Computed values

When B2CrV (Amm2, orthorhombic) is calculated with PET-MAD-S 1.6 (machine-learned potential), the lowest optical phonon at the zone centre (negative if imaginary) is 276.2 cm⁻¹. When CdPb3S3Se (R3m, rhombohedral) is calculated with BEEF-vdW, the volume is 26.7 Å³/atom. When AuNb2Pt (I4/mmm, tetragonal) is calculated with N12, the volume is 16.5 Å³/atom. When NbTa4W (C2/m, monoclinic) (-0.8% biaxial strain in the (010) plane) is calculated with DFT-HSE06, the volume is 17.5 Å³/atom. We ran DFT-r2SCAN on F6InTa (R-3, rhombohedral) and found that its static permittivity is 9.1. We ran HSE06+D3(BJ) on MgTe (R-3m, rhombohedral) (+0.5% biaxial strain in the (0001) plane) (remark: without LO-TO splitting) and found that its top optical phonon is 269 cm-1. When HfIrLiSn (F-43m, cubic) is calculated with AM05, the calculated band gap is 1.80 eV. When CoInK2O4 (Cm, monoclinic) is calculated with DFT-PBEsol, the highest zone-centre vibration of the computed cell is 623.8 cm⁻¹ and the largest spin moment on one atom is 1.555 μB.